Randomly placed interstitial N atoms in Ta (Im-3m) (3.0 per 100 lattice sites) was studied in DFT (PBEsol), where its typical distance from N to the nearest N equals 5.03 Å, its typical distance from N to the nearest Ta equals 2.02 Å and its typical distance from Ta to the nearest Ta equals 2.80 Å.

A pair made of titanium replacing hafnium and nitrogen at an interstitial site in baddeleyite-type HfO2 (charge-state-specific ground-state geometry) was studied in DD-r²SCAN (remark: not checked against measurements), where its relaxation volume (charge -1, Fermi level at the valence band top) equals 4.9 Å³, its relaxation volume (charge -1, Fermi level at the conduction band bottom) equals 3.7 Å³, its slope of the formation energy with tensile biaxial strain in the (001) plane (charge -1, Fermi level at the valence band top) equals 89 meV/% and its slope of the formation energy with tensile strain under uniaxial stress along [100] (charge -1, Fermi level at the valence band top) equals -61 meV/%.

Within HSE06 on r²SCAN geometries, an O atom (bonded to 1 In and 2 Ga; 3.91 Å from the defect) at interstitial H (charge +1; as a hydroxyl; nearest metals Ga at 2.5 Å, In at 2.7 Å, Zn at 3.0 Å, In at 3.2 Å and Ga at 3.6 Å) in amorphous InGaZnO4 quenched at 270 K/ps (remark: such values missed their lab check; a learned potential made the glass) is found to have a quadrupole coupling C_Q of ¹⁷O of 5.16 MHz.

Within r2SCAN meta-GGA, the polar Pca2₁ phase of Hf0.5Zr0.5O2 with 3.12 cat.% Ca and compensating vacancies on 1.56% of O sites ((001) growth plane, +2% biaxial strain, disorder represented by a single quasi-random Zr16Hf15CaO63 supercell) (remark: not checked against measurements) is found to have a lattice constant a of 5.374 Å, a lattice constant b of 5.157 Å and a lattice constant c of 5.042 Å.

One NH3 molecule in B/P co-doped amorphous silica (3 B and 2 P per 14 Si, Si28B6P4O75 supercell) (most stable site in a single supercell, center 2.18 Å from the nearest unperturbed host atom, shortest guest–host distance d(N–B) = 1.67 Å) was studied in r²SCAN on r²SCAN+rVV10 geometries (remark: not checked against measurements; the glass is a bond-switching model), where its solution energy (from the free gas, negative if bound) equals -0.75 eV.

The reaction WCl5 → WCl4* + Cl* at a full inhibitor layer of acetic acid (bound by AcOH → C2H3O2* + ½ H2; 5.6 per nm²) on clean TiN(100) surface (supercell area of 1.78 nm²) was studied in r²SCAN+rVV10 (remark: not checked against measurements; a product has no bond to the surface, and might desorb), where its reaction energy (from the separated reactants to the adsorbed products) equals 1.09 eV.

the attack of aqueous OH⁻ on the SiGe cluster model SiH(GeH3)2-SiH3 with cleavage of the Si–Si bond (3 additional explicit water molecules, 1 M etchant, associative mechanism) was studied in ωB97M-V/C-PCM//B3LYP-D4 (remark: this method missed its lab check), where its Gibbs energy barrier at 25 °C (largest rise from the reactants or any minimum reached first) equals 50.8 kJ/mol and its log10 of the Eyring rate per bond in s⁻¹ (25 °C, 1 mol/L of etchant) equals 3.9.

gaseous RhH(CO) (name: carbonylhydridorhodium) was studied in PBE0-D3(BJ)//ωB97X-D3(BJ) (remark: not checked against measurements), where its vertical ionization energy equals 8.20 eV, its adiabatic ionization energy equals 8.13 eV, its vertical electron affinity equals 0.59 eV, its adiabatic electron affinity equals 1.23 eV and its anion vertical detachment energy equals 2.09 eV.